{"compound": "low-density non-crystalline SiO2", "system": "reaction Si-O + NH3 → Si-NH2 + H-O of one molecule with one Si-O bond, at the bond site of the lowest-energy saddle point identified", "method": "r²SCAN on r²SCAN+rVV10 geometries", "remark": "barely checked against measurements; the glass is a bond-switching model; probably about 0.2 eV too low, to judge by coupled cluster on molecules", "activation energy relative to the molecule's lowest-energy state next to the bond [eV]": 1.41}
{"compound": "gaseous GaClBr", "system": "name: bromochlorogallium", "method": "binary-encounter-Bethe (BEB) theory on G0W0 levels//ωB97X-D3(BJ)", "remark": "not checked against measurements", "incident electron energy at maximum ionization cross section [eV]": 65}
{"compound": "H-saturated Si(100)-2×1 (two H per dimer, one on each Si)", "system": "band of the C-H stretch of CH2 bonded to C and N (the 4th highest in wavenumber of 4 such; one mode per cell) at the reacting site after the step Si-H* + Hf(NEt2)4 → Si-Hf(NEt2)3* + HNEt2, cell covering 1.2 square nanometres", "method": "DFT (PBEsol)", "remark": "not checked against measurements; the product may have lower forms", "IR intensity per cell with the field normal to the surface [km/mol]": 2.8}
{"compound": "NbOI2-type NbOF2 monolayer", "system": "nonpolar reference, at the polar phase's lattice", "method": "r2SCAN meta-GGA", "remark": "not checked against measurements", "E − E_polar [meV per 8-atom cell]": 17.30}
{"compound": "dissociation of RuCl4* into RuCl3* and Cl* on the Al-terminated RuAl(100) surface precovered with 14.9 Al atoms/nm²", "system": "1.07 nm² of surface per periodic cell", "method": "harmonic transition-state theory on RPBE//rev-vdW-DF2", "remark": "the saddle has no imaginary mode on a rigid slab; the layer is metastable; the saddle is mainly another motion than the bond's breaking; may be too fast, as any rise to the separated fragments isn't counted", "log10 γ at 300 °C, γ = reaction probability per gas-surface collision": 0.0}
{"compound": "charge-compensated Be-doped tetragonal HfO2 (P42/nmc) with Be on 3.12% of cation sites and vacancies on 1.56% of O sites", "system": "on a (111) polar-phase template at 0% epitaxial strain, in its own energetically favored orientation, one Hf31BeO63 quasirandom configuration", "method": "HSE06 on r²SCAN+rVV10 geometries", "remark": "not checked against measurements; the tetragonal cell is distorted, and is tetragonal only on average", "computed band-gap energy (counting any defect levels) [eV]": 6.16}
{"compound": "Ru", "space_group": "P6_3/mmc, no. 194", "system": "Si-Cl complex (substitutional Si and off-center substitutional Cl on two Ru sites), 3.16 Å pair in a 96-site cell, parent sites 2.65 Å apart, no host atom common to both first shells, Cl–Ru coordination number 3", "method": "RPBE on rescaled r²SCAN geometries", "remark": "the same calculation in r2SCAN missed its lab check on indium's pairs in Cu and Ag; may include binding to the vacancy beside Cl; the interaction reaches far, so further shells and periodic images may matter", "pair binding energy (positive when binding is favorable) [eV]": 0.292}
{"compound": "the aqueous equilibrium [Fe(C6H6O7)(H2O)3] ⇌ [Fe(C6H5O7)(H2O)3]⁻ + H⁺", "system": "ligand, in any protonation state: citrate", "method": "r²SCAN-D4/SMD//B3LYP-D4 with no outer waters and a literature proton hydration energy", "remark": "the same calculation in ωB97M-V/SMD missed its lab check; the method's mean absolute error on like measurements is 4.0 log units", "−log₁₀ K_a (T = 25 °C)": 4.3}
{"compound": "Ge(100)-(2×1) with two H atoms per dimer, one at each end", "system": "Xe atom (no bond to the surface) of reacted XeF2 (split into Xe (with no bond to the surface) and 2 × F (on Ge)), coverage = 0.78/nm2", "method": "HSE06 ΔSCF on r²SCAN+rVV10 geometries", "remark": "not checked against measurements; other products may be lower", "Xe 3d5/2 CLS relative to Xe coordinated to 2 F in an isolated XeF2 molecule [eV]": -4.81}
{"compound": "a-InGaZnO4 at a low density of 4.75 g/cm³", "system": "In atom (neighbours O at 2.17, 2.18, 2.20 and 2.30 Å; nearest metal Zn at 3.07 Å; 5.39 Å from the defect) with the most spin in its sphere at an O vacancy (charge +1; the missing O was bonded to 1 In, 1 Ga and 2 Zn; nearest metals Ga at 2.0 Å, In at 2.1 Å, Zn at 2.7 Å, Zn at 2.8 Å and In at 3.3 Å)", "method": "LAK on r²SCAN geometries", "remark": "not checked against measurements; a learned potential made the glass; the isotropic part lacks core polarization; this form is never the stable one in HSE06", "isotropic ¹¹⁵In HFCC [MHz]": 3546, "¹¹⁵In HFCC (smallest-magnitude principal component) [MHz]": 3484, "middle eigenvalue of the In-115 hyperfine matrix (ordered by magnitude) [MHz]": 3487, "principal value of A(¹¹⁵In) with the largest magnitude [MHz]": 3666}
{"compound": "F/a-Al2O3 at 7.2 F atoms nm⁻²", "system": "I atom (bonded to Si, and to Al of the surface) of intact adsorbed SiH2I2, coverage = 0.90/nm2", "method": "r²SCAN on r²SCAN+rVV10 geometries", "remark": "one small patch, and a learned potential made the glass; the surface is metastable, as it has a lower form", "Bader atomic charge q(I) in the electronic ground state [e]": -0.54, "net Bader charge of the core-ionized iodine atom, core-hole charge included [e]": 0.12, "screening electrons gained by the adsorbate with the core hole (Bader count, which overstates charge transfer)": 0.11}
{"compound": "reaction CO* → C* + O* on Si-terminated NbSi2(10-12) precovered with 11.7 O per nm²", "system": "1.53 nm² of surface per periodic cell", "method": "r²SCAN+rVV10//rev-vdW-DF2", "remark": "the same calculation in rev-vdW-DF2 missed its lab check on clean surfaces' barriers; the surface itself rearranges; the layer rearranges into a higher form than its reference, and a lower one may exist; the layer has a lower arrangement that the search missed; may include a further rebuilding of the surface", "E_TS − E_IS, with the adsorbed reactant as initial state [eV]": 0.16}
{"compound": "Si–O bond-breaking reaction between the F⁻ ion and Si(OH)3-OH under aqueous conditions", "system": "2 added explicit waters, c(etchant) = 1 mol/L, along the associative path", "method": "DLPNO-CCSD(T)/CBS//B3LYP-D4 plus ωB97M-V/SMD solvation", "remark": "this method missed its lab check", "ΔG‡ at 25 °C (maximum rise in G from the reactants or any prior minimum) [kJ mol⁻¹]": 64.0, "log10 of the reaction rate per bond in 1/s from the Eyring equation at 25 °C with 1 M etchant": 1.6}
{"compound": "cubic BAs", "space_group": "F-43m", "system": "Bi on B's site, with the pure elements as reservoirs", "method": "HSE06 hybrid DFT", "remark": "not checked against measurements", "defect formation enthalpy with the Fermi energy at midgap [eV]": 6.26, "stable charge state q at midgap E_F [e]": 1, "defect formation energy ΔH_D,q (q = +2, E_F = E_V) [eV]": 4.67, "defect formation energy ΔH_D,q (q = +1, E_F = E_V) [eV]": 5.35, "defect formation energy ΔH_D,q (q = 0, E_F = E_V) [eV]": 6.48}
{"compound": "monoclinic ZrO2", "system": "La–Ta defect pair (La_Zr–Ta_Zr), charge +1, spin 1/2, about C1 symmetry, nucleus: La with 7 O at 2.24 to 2.46 Å, part of the defect, 4.42 Å from the atom with the most spin", "method": "HSE06 hybrid DFT", "remark": "a lower, rearranged state exists", "Voronoi atomic spin population ρ [electrons]": 0.017, "s contribution to the site's PAW-sphere spin magnetisation [electrons]": 0.002, "l = 1 component of the spin population in the atom's PAW sphere [electrons]": 0.011, "N_d↑ − N_d↓ in the atom's PAW sphere [electrons]": 0.003, "f-projected spin magnetization within the atom's PAW sphere [electrons]": 0.002}
{"compound": "o-HfO2", "space_group": "Pca2_1, no. 29", "system": "Y–H defect pair (Y_Hf–H_i), q = 0, point group C1", "method": "PBEsol at r²SCAN's lattice", "hydrogen–oxygen bond distance in the defect center [angstrom]": 0.990, "d(H···O) from the defect H to the closest acceptor it faces [angstrom]": 1.898}